Within RPBE on r²SCAN geometries, an additional antimony atom in the amorphous Ru₅₀Zr₅₀ matrix (largest interstitial voids as initial sites, relaxed, arithmetic mean over sites) (remark: not checked against measurements; a learned potential made the glass) is found to have a solution energy with bulk antimony as the reference state of -0.20 eV and a solution energy at the saddle point of the lowest-barrier hop, relative to bulk Sb of 0.93 eV.
Within r2SCAN meta-GGA, V on Al's site at the threading screw (c-type) dislocation in AlN (space group P63mc) (Burgers vector [0001], line along [0001], lowest core structure found, one defect per 10.0 Å of line) (remark: this method missed its lab check in Si) is found to have an Eb to the dislocation (q = 0, Eb > 0 attractive) of 1.42 eV, an Eb to the dislocation (q = +2, Eb > 0 attractive) of 2.05 eV, an Eb to the dislocation (q = +1, Eb > 0 attractive) of 1.60 eV and an Eb to the dislocation (q = -1, Eb > 0 attractive) of 3.11 eV.
Within detailed balance with unit sticking on rev-vdW-DF2, CH3F adsorbed on Al/Cu-terminated θ-CuAl2(101) (remark: this method missed its lab check on binding energies) is found to have a lg(k_des/s⁻¹) at T = 200 °C of 12.2, a lg(k_des/s⁻¹) at T = 300 °C of 12.4 and a lg(k_des/s⁻¹) at T = 400 °C of 12.5.
solid In3(C2H6Sb)3(Me)6 (C2H6Sb has SMILES [CH3][Sb-][CH3]) (molecular solid, P21/c, 4 f.u. per primitive cell) was studied in r²SCAN-D4//rev-vdW-DF2 (remark: the same calculation in rev-vdW-DF2 missed its lab check on differences between like compounds; melting and decomposition are ignored; this method overstates metal-organics' vapor pressures, on average over tenfold; a very soft mode may overstate the entropy and pressure), where its common logarithm of the equilibrium vapor pressure in Pa at 25 °C equals -1.8 and its common logarithm of the equilibrium vapor pressure in Pa at 50 °C equals 0.1.
Within ωB97M-V//r²SCAN+rVV10, the reaction O-Sb(NMe2)2* + H → O-Sb(NMe2)(NMeCH2)* + H2 (hydrogen abstraction by a radical; following O-H* + Sb(NMe2)3 → O-Sb(NMe2)2* + HNMe2; the grafted Sb is bonded to one O of the surface) on α-cristobalite SiO2(101) with 4.9 single silanols per nm² (1.63 nm² cell) (remark: not checked against measurements) is found to have a ΔE_ads before reaction (negative if bound) of 0.17 eV, a reaction energy ΔE, separated reactants → separated products of -0.46 eV, a reaction energy from separated reactants to adsorbed products, before desorption of -0.52 eV and a desorption energy of the gaseous product of 0.06 eV.
the reactant complex of the gas-phase protolysis Sc(NH2)2Cl + NH3 → Sc(NH2)3 + HCl (singlet) was studied in ωB97X-D3(BJ), where its entropy change from the isolated reactants at 298 K and 1 bar equals -125.7 J/(mol K) and its overall charge on the first reactant's atoms by Hirshfeld (stockholder) partitioning equals -0.28 e.
aqueous [Rh(C6H5N3)(H2O)5]³⁺ (octahedral, singlet, ligand bound by 1 ring N, protonated at ring N; ligand, in any protonation state: benzotriazole) was studied in B3LYP-D4/C-PCM with no outer waters, where its oxygen–hydrogen bond length for the most positive hydrogen equals 0.976 Å, its zero point energy EZP equals 635.1 kJ mol⁻¹ and its CN of Rh equals 6.
Within HSE06 hybrid DFT, Zn-site Pb in ZnMgSe₂ (space group P4̄m2) (alloy with an ordered atomic arrangement) is found to have a nearest-neighbor Pb-Se distance (charge state +2) of 2.62 Å, a displacement of Pb from the lattice site in charge state +2 of 0.02 Å, a nearest-neighbor Pb-Se distance (charge state +1) of 2.76 Å, a displacement of Pb from the lattice site in charge state +1 of 0.02 Å, a nearest-neighbor Pb-Se distance (charge state 0) of 2.84 Å and a displacement of Pb from the lattice site in charge state 0 of 0.03 Å.
Within HSE06 on r²SCAN geometries, an In atom (bonded to 6 O at 2.08 to 2.47 Å) in amorphous ternary oxide containing indium and zinc in a mole ratio of 5 to 1 (defect-free, melt-quenched sample 3) (remark: such values missed their lab check, which had only other elements; a learned potential made the glass) is found to have a C_Q(¹¹⁵In) of -197 MHz.
Within ωB97M-V/SMD//B3LYP-D4, the aqueous cleavage of the Si-N bond of Si(NHSiH3)2(NH2)-NHSiH3 (a cluster model of silicon nitride) by HF2⁻ (3 further explicit waters, etchant at 1 mol/L, associative path) (remark: this method missed its lab check) is found to have a ΔEel for separated reactants → Int4 (adduct) of -74.0 kJ mol⁻¹.
Within transition-state theory on HSE06-D3(BJ)//r²SCAN+rVV10, the reaction NH3(g) + CH3* → NH2* + CH4(g) (exchange with a surface group; the molecule's H atom bonds to the surface group's C atom, and the rest of the molecule stays on the surface) at a surface Ga atom on otherwise clean GaN(10-10), with one Al atom in the nearest like top site that isn't bonded to the site (a neighbouring N bears H, 1.32 nm² cell) (remark: not checked against measurements) is found to have a log10 of the number of barrier crossings per second per free site from the gas at 1 Torr, 700 °C of 4.1, a log10 of the number of barrier crossings per second per free site from the gas at 1 Torr, 900 °C of 3.8, a log10 of the number of barrier crossings per second per free site from the gas at 1 Torr, 1100 °C of 3.6, a log k (base 10, s⁻¹) referenced to the adsorbed state, T = 700 °C of 5.6, a log k (base 10, s⁻¹) referenced to the adsorbed state, T = 900 °C of 6.9 and a log k (base 10, s⁻¹) referenced to the adsorbed state, T = 1100 °C of 7.9.
Within DD-RSH-CAM, Bi-site Pd in rhombohedral dibismuth tritelluride (remark: a charge may not be stable; this method missed its lab check on levels) is found to have a ZPL position for electron capture by a center of charge 0 of 0.46 eV.
Within r²SCAN+rVV10//rev-vdW-DF2, the reaction Al(CH3)3Cl* → Al(CH3)3* + Cl* on Ni(111) (remark: this method puts whole depositions too far uphill; a bond is so stretched that an adsorbate may be little more than its pieces) is found to have a reaction energy at infinite separation of the adsorbed species of -0.05 eV.
Within DD-r²SCAN, Si-site P in zirconium(IV) silicate (space group I4₁/amd) (overall spin moment 1 μB when the defect charge is 0, 0 μB when it is -1, metastable arrangement when it is 0) (remark: one charge is never the lowest (negative U); it has rearranged away from the named sites; a lower electronic state was found; one vibration describes it poorly; such values missed their lab check) is found to have a Huang–Rhys factor in charge state 0, starting from the geometry of charge state -1 of 39, an energy of the effective phonon mode at charge 0, 1D configuration coordinate for the 0/-1 transition of 74 meV, a Huang–Rhys factor in charge state -1, starting from the geometry of charge state 0 of 40, an energy of the effective phonon mode at charge -1, 1D configuration coordinate for the 0/-1 transition of 54 meV and a PL FWHM (0 K, hole capture, initial charge -1) of 0.57 eV.
Within r2SCAN meta-GGA, an O atom (bonded to 2 In and 2 Zn at 1.97 to 2.26 Å) in amorphous indium gallium zinc oxide with an atomic ratio of In:Ga:Zn = 2:1:3 (defect-free, melt-quenched sample 5) (remark: such values missed their lab check; a learned potential made the glass) is found to have a ¹⁷O NMR quadrupolar coupling parameter C_Q of 2.15 MHz and an EFG asymmetry parameter η of 0.54.
Within BEEF-vdW on rescaled rev-vdW-DF2 geometries, O penetration into Ru(0001) (10.5 at./nm² of adsorbed O (6 per simulation cell), surface-to-subsurface migration of the weakest-bound atom between its most stable sites, final depth up to 2.15 Å, others as surface spectators) (remark: not checked against measurements) is found to have an overall barrier height excluding zero-point energy of 3.63 eV.